| Formula | Space group | Case | expt. | Theory | Remark | Result |
|---|---|---|---|---|---|---|
| MoWIrCo | P4/mmm | (1,1) superlattice | - | PET-OMat-S (machine-learned potential) | - | elastic constant C44 179.2 GPa; Poisson's ratio (Hill average) 0.298; longitudinal speed of sound in a polycrystal 5.420 km/s; transverse speed of sound in a polycrystal 2.908 km/s; elastic Debye temperature 400.0 K |
| Rb₂CaMgSb₂ | P4̄m2 | - | - | r2SCAN | - | elastic constant C44 8.35 GPa; Poisson's ratio (Hill average) 0.262; longitudinal speed of sound in a polycrystal 3.269 km/s; transverse speed of sound in a polycrystal 1.856 km/s; elastic Debye temperature 183.4 K |
| ordered FrZn₀.₅Cd₀.₅As | P6̄m2 | (1,1) superlattice | - | vdW-DF-cx | - | elastic constant C44 12.51 GPa; Poisson's ratio (Hill average) 0.259; longitudinal speed of sound in a polycrystal 2.833 km/s; transverse speed of sound in a polycrystal 1.616 km/s; elastic Debye temperature 166.1 K |
| CoAlSi | P4/nmm | - | - | PET-OMat-S (machine-learned potential) | - | elastic constant C44 70.80 GPa; highest zone-centre vibration of the computed cell 433.7 cm⁻¹; Poisson's ratio (Hill average) 0.273; longitudinal speed of sound in a polycrystal 7.240 km/s; transverse speed of sound in a polycrystal 4.049 km/s; elastic Debye temperature 565.0 K |
| LiCuAl2Se4 | I-4 | - | - | PET-OMat-S (machine-learned potential) | - | elastic constant C44 32.17 GPa; Poisson's ratio (Hill average) 0.298; longitudinal speed of sound in a polycrystal 4.502 km/s; transverse speed of sound in a polycrystal 2.414 km/s; elastic Debye temperature 283.2 K |
| Co2TiSi2 | I4/mmm | - | - | PET-OMat-S (machine-learned potential) | - | elastic constant C44 70.12 GPa; highest zone-centre vibration of the computed cell 527.7 cm⁻¹; Poisson's ratio (Hill average) 0.312; longitudinal speed of sound in a polycrystal 6.907 km/s; transverse speed of sound in a polycrystal 3.607 km/s; elastic Debye temperature 513.0 K |
| CsRbKCu₃AsP | R3m | (1,1) superlattice | - | MACE-MPA-0 (machine-learned potential) | - | elastic constant C44 5.21 GPa; highest zone-centre vibration of the computed cell 352.1 cm⁻¹; Poisson's ratio (Hill average) 0.308; longitudinal speed of sound in a polycrystal 2.179 km/s; transverse speed of sound in a polycrystal 1.148 km/s; elastic Debye temperature 124.3 K |
| RuNiAu₂ | P4mm | - | - | PET-OMat-S (machine-learned potential) | - | elastic constant C44 41.31 GPa; highest zone-centre vibration of the computed cell 244.1 cm⁻¹; Poisson's ratio (Hill average) 0.376; longitudinal speed of sound in a polycrystal 3.874 km/s; transverse speed of sound in a polycrystal 1.727 km/s; elastic Debye temperature 234.8 K |
| WMoRuRh | P4/mmm | 2 + 2 superlattice | - | PET-OMat-S (machine-learned potential) | - | elastic constant C44 161.5 GPa; Poisson's ratio (Hill average) 0.297; longitudinal speed of sound in a polycrystal 5.703 km/s; transverse speed of sound in a polycrystal 3.063 km/s; elastic Debye temperature 413.9 K |
| B8 BaO | - | - | BaO (rock salt, Fm-3m): Poisson's ratio 0.297 (298 K, adiabatic, Hill average of single-crystal constants, ultrasonic pulse), longitudinal speed of sound 4.528 km/s (296 K, adiabatic, Hill average of single-crystal constants, ultrasonic pulse), transverse speed of sound 2.436 km/s (single crystal, 298 K, Hill average from single-crystal constants, ultrasonic pulse), Debye temperature 370 K (calorimetric, from very high temperature heat capacity) | rigid-ion Morse (force field) | - | elastic constant C44 34.29 GPa; Poisson's ratio (Hill average) 0.294; longitudinal speed of sound in a polycrystal 3.878 km/s; transverse speed of sound in a polycrystal 2.096 km/s; elastic Debye temperature 252.9 K |
| Ca₂VO₃ | P3̄m1 | - | - | MACE-MPA-0 (machine-learned potential) | not the ground state | elastic constant C44 86.16 GPa; Poisson's ratio (Hill average) 0.223; longitudinal speed of sound in a polycrystal 7.797 km/s; transverse speed of sound in a polycrystal 4.655 km/s; elastic Debye temperature 657.0 K |
| GeS₂ | I4̄2d | - | GeS2 (amorphous): Debye temperature 170 K (low-temperature limit) | PET-OMat-S (machine-learned potential) | - | elastic constant C44 20.16 GPa; Poisson's ratio (Hill average) 0.211; longitudinal speed of sound in a polycrystal 3.730 km/s; transverse speed of sound in a polycrystal 2.258 km/s; elastic Debye temperature 252.3 K |
| Ta₄W₂TiAl | P4/mmm | (1,1) superlattice | - | PET-OMat-S (machine-learned potential) | - | elastic constant C44 58.98 GPa; Poisson's ratio (Hill average) 0.355; longitudinal speed of sound in a polycrystal 4.323 km/s; transverse speed of sound in a polycrystal 2.047 km/s; elastic Debye temperature 265.6 K |
| AlB2-type LuB₂ | - | - | - | SevenNet-0 (machine-learned potential) | - | elastic constant C44 100.2 GPa; Poisson's ratio (Hill average) 0.230; longitudinal speed of sound in a polycrystal 5.621 km/s; transverse speed of sound in a polycrystal 3.330 km/s; elastic Debye temperature 489.4 K |
| Ba3STe2 | P-3m1 | - | - | PET-OMAD-S (machine-learned potential) | - | elastic constant C44 27.63 GPa; highest zone-centre vibration of the computed cell 179.6 cm⁻¹; Poisson's ratio (Hill average) 0.266; longitudinal speed of sound in a polycrystal 3.427 km/s; transverse speed of sound in a polycrystal 1.936 km/s; elastic Debye temperature 190.3 K |
| Cr₂Ga | I4/mmm | - | - | PBEsol | - | elastic constant C44 101.3 GPa; highest zone-centre vibration of the computed cell 367.3 cm⁻¹; Poisson's ratio (Hill average) 0.285; longitudinal speed of sound in a polycrystal 6.650 km/s; transverse speed of sound in a polycrystal 3.648 km/s; elastic Debye temperature 527.6 K |